Q: What does PBEsol give for In2Al2PAs3 in #156?
A: The computed direct band gap is 0.503 eV.

Task: estimate the LAK result for C16H10CdN4O2 in #2.
Answer: computed direct band gap 2.805 eV

Q: What does r2SCAN give for SnPb2O4 in Pmc21?
A: The computed direct band gap is 0.776 eV.

Task: estimate the DD-RSH-CAM result for F (elemental fluorine) in #166 (4 GPa).
Answer: computed direct band gap 12.38 eV

Q: What does GW (G₀W₀@PBEsol) give for PdS2O5 in #15 (+2.4% equibiaxial strain in (010), other strain components zero)?
A: The computed direct band gap is 2.616 eV.

Task: estimate the HSEsol result for C18H12N2S2 in #2 (2 GPa).
Answer: computed direct band gap 1.075 eV

Q: What does HSE06 give for BaLiBi in #194 (strained +1.8% in shear between [0001] and [1-100])?
A: The computed direct band gap is 1.145 eV, the directionally averaged hole effective mass (harmonic mean) is 0.181 m₀, the E_strain is 0.214 meV per atom and the tangential stress is 0.444 GPa.

Q: What does EV93 give for InAlBP3 in #44?
A: The computed direct band gap is 0.839 eV.

Q: What does BEEF-vdW give for Pb4Zn2Se5Te in #156?
A: The computed direct band gap is 1.094 eV.

Q: What does GW (G₀W₀@HSE06) give for KAgHgS2 in #12 ((010) biaxial strain, ε = -1.5%)?
A: The computed direct band gap is 1.523 eV.

Q: What does OFR2 give for Bi6O8S in #148 (10 GPa)?
A: The computed direct band gap is 1.954 eV.

Q: What does HSE06+D3 give for SrBi2O4 in C2/m?
A: The computed direct band gap is 4.048 eV.

Task: estimate the GW (G₀W₀@PBE) result for CSe2 (carbon diselenide) in #205 (1.5 GPa).
Answer: computed direct band gap 3.799 eV

Task: estimate the ωB97X result for TiRuO3 in #161.
Answer: computed direct band gap 5.913 eV

Task: estimate the HSE03 result for BSiAsN4 in R3 (on the lattice of BSiPN4).
Answer: computed direct band gap 6.014 eV

Q: What does GW (G₀W₀@r²SCAN) give for ordered GaAs0.4Sb0.6 in #119 (uniaxial strain ∥ [110]: +1.6%)?
A: The computed direct band gap is 0.857 eV.

Q: What does HSE06 give for Al4NPAs2 in #115?
A: The computed direct band gap is 1.443 eV and the median optical excitation energy is 5.902 eV.

Q: What does LDA give for C12H32N2Se9 in #5?
A: The computed direct band gap is 1.530 eV.

Q: What does r²SCAN+D3(BJ) give for HgF (dimercury difluoride) in #139?
A: The computed direct band gap is 2.723 eV.

Task: estimate the HSE06 result for LaY3Hf4O14 in R-3m (-1% biaxial strain in the (0001) plane).
Answer: computed direct band gap 5.212 eV, E_strain 3.232 meV per atom and average in-plane normal stress (+ tensile, − compressive) -3.764 GPa

Task: estimate the PBE0 result for La4PdO8 in #65.
Answer: computed direct band gap 3.504 eV

Q: What does r²SCAN0 give for GeSb4S7 in P-3m1 (+1.5% biaxial strain in the (0001) plane, other dimensions held)?
A: The computed direct band gap is 1.635 eV.

Task: estimate the r2SCAN result for Pb2Ca2SbBiSe in #107.
Answer: computed direct band gap 0.742 eV

Task: estimate the MS-B86bl result for LiAlO2 (lithium metaaluminate) in #194 (12 GPa).
Answer: computed direct band gap 4.821 eV

Q: What does HSE06 give for B2PN in #38?
A: The computed direct band gap is 1.897 eV and the median optical excitation energy is 4.826 eV.

Q: What does HSE06 give for MgHg4Zn2Te7 in #44?
A: The computed direct band gap is 0.792 eV.

Q: What does GLLB-SC give for GaAl6NAs6 in #8 (uniaxial strain ∥ [100]: -2.4%)?
A: The computed direct band gap is 1.466 eV.

Task: estimate the HSE06 result for Y2NbVO8 in #119.
Answer: computed direct band gap 5.034 eV

Q: What does HSEsol give for AgSbF6 (silver(I) hexafluoroantimonate) in #225?
A: The computed direct band gap is 3.272 eV.

Task: estimate the PBE0 result for AgAuPbO2 in #15.
Answer: computed direct band gap 2.604 eV

Q: What does HSE06 give for La2AgAs2O in #12?
A: The computed direct band gap is 0.507 eV.

Task: estimate the LDA result for CuGa4AlTe8 in #111 (uniaxial strain ∥ [001]: +3%).
Answer: computed direct band gap 0.285 eV